First-principles data

compound & space group & system & method & remark & result & experiment \\
\hline
HgGa4P4Se & R3m & - & r2SCAN+rVV10 & - & bulk modulus B 82 GPa & - \\
MgNi2F6 & P-31m & - & r2SCAN+U & - & shear modulus μ 51 GPa; E 131 GPa & - \\
Rb4CuSi2O7 & P-1 & - & r2SCAN+U & - & net magnetic moment μ 0.00 μ_B/atom & - \\
Ho2CCl2 & R-3m, rhombohedral & - & HSE06+D3 & - & mass density 6.69 g/cm³; energy relative to competing phases -27 meV/atom & - \\
SnWO4 & Pnna & (100) surface & r2SCAN & - & surface energy σ 0.37 J/m2 & - \\
Mg2Zr3O8 & P63mc & - & r2SCANh & without LO-TO splitting & highest-frequency Γ mode without LO–TO splitting 682 cm⁻¹ & - \\
Zr3VFe8 & R3m, rhombohedral & - & r2SCAN & - & shear modulus μ 79 GPa; E 199 GPa & - \\
Zr2GeAs3 & P-4m2 & - & r2SCAN & - & mass density 6.97 g/cm³; energy relative to competing phases 29 meV/atom; atomization energy per atom 4.87 eV atom⁻¹; density of states at the Fermi level 0.30 per eV per atom & - \\
Cu3TiTe4 & P-43m, cubic & - & PBEsol & - & net magnetic moment μ 0.00 μ_B/atom & - \\
KTiTaO5 & Pnma, orthorhombic & - & r2SCANh & - & static dielectric constant κ 18.5 & - \\
NbTe3 & P2_1/m, monoclinic & - & optB86b-vdW & - & average volume per atom 27.1 Å^3/atom & - \\
Al2SbP & I-42d, tetragonal & - & r2SCAN's bands fitted to HSE06's (with spin-orbit coupling) & - & E_g used (HSE06+SOC) 1.70 eV & - \\
Nb3B4 & Immm, orthorhombic & - & phonons alone in r2SCAN, at 300 K & - & conduction-electron mean free path at 300 K calculated with r2SCAN plus any correction for spin-orbit interaction 11.4 nm; intrinsic (phonon-limited) resistivity ρ at 300 K 9.78 μΩ-cm & resistivity 34 μΩ cm (298 K) \\
SrCaGe & Pnma, orthorhombic & - & HSE06 & - & net magnetic moment μ 0.00 μ_B/atom & - \\
Y5AuTe4 & I4/m, tetragonal & (100) face & r2SCAN+rVV10 & - & surface energy σ 0.89 J/m2 & - \\
Sr9Sn3O2 & P-3m1, trigonal & - & HSE06, harmonic & - & minimum Γ-point optical mode frequency with the HSE06 hybrid functional (imaginary modes negative) 36 cm⁻¹; highest zone-centre mode wavenumber from HSE06 neglecting LO/TO splitting 297 cm⁻¹; minimum phonon frequency over cell-doubling q-points from HSE06 (negative values denote imaginary frequencies) -19 cm⁻¹; minimum phonon frequency ω_min from the HSE06 hybrid functional (negative if imaginary, otherwise 0) -19 cm⁻¹; phonon ω_max (HSE06) 311 cm⁻¹ & - \\
NbCrSi & P-62m, hexagonal & (10-11) face & r2SCAN & - & surface energy σ 2.47 J/m2 & - \\
Ag2SnTe2S & Cc, monoclinic & - & HSEsol & - & average volume per atom 28.9 Å^3/atom & - \\
germanous oxide & P2_12_12_1, orthorhombic & (100) face & r2SCAN & - & surface energy σ 0.38 J/m2 & - \\
AlVO3 & R-3, rhombohedral & - & r2SCAN+U & - & mass density 4.48 g/cm³; energy relative to competing phases 24 meV/atom & - \\
Nd2Fe15Co2 & R-3m, rhombohedral & - & r2SCAN & - & average volume per atom 14.1 Å^3/atom & - \\
LiScSiO4 & Pnma & - & BSE on r2SCAN & - & linear dichroism in O K-edge XAS 0.85 Mb; E_CBM − E_peak for the first O K-edge XANES peak (BSE) 1.9 eV & - \\
AgInS2 & Pna21 & (210) surface & r2SCAN+rVV10 & perhaps lowered by a distortion & surface energy σ 0.58 J/m2 & - \\
BiSb3Te6 & Pm, monoclinic & - & r2SCAN+rVV10 & - & net magnetic moment μ 0.00 μ_B/atom & - \\
Y4C2Cl5 & Immm, orthorhombic & - & r2SCAN & - & mass density 3.92 g/cm³; energy relative to competing phases 77 meV/atom; atomization energy per atom 5.33 eV atom⁻¹; density of states at the Fermi level 0.16 per eV per atom & - \\
LiAlS2 & Pna21 & (110) surface & r2SCAN & - & surface energy σ 0.66 J/m2 & - \\
MgHgCd2Se4 & I-42m, tetragonal & - & HSEsol & - & theoretical smallest valence-to-conduction band separation at the same k-point 1.51 eV; theoretical band-gap energy (incl. SOC) 1.39 eV; mass density 5.78 g/cm³; energy relative to competing phases 12 meV/atom & - \\
Sc3S4 & Cmmm, orthorhombic & - & r2SCAN & - & electron-phonon resistivity at 300 K 23.2 μΩ-cm & - \\
Ca3AlSb3 & Pnma, orthorhombic & - & r2SCAN & - & high-frequency dielectric constant ε_∞ (r2SCAN) 10.18 & - \\
KAlSb4 & Pnma & (203) surface & r2SCAN+rVV10 & may be polar & surface energy σ 0.58 J/m2 & - \\
RhIrIn2 & Fm-3m, cubic & - & r2SCAN & - & average volume per atom 16.6 Å^3/atom & - \\
W2N & P63/mmc & (0001) surface & r2SCAN+rVV10 & - & surface energy σ 2.92 J/m2 & - \\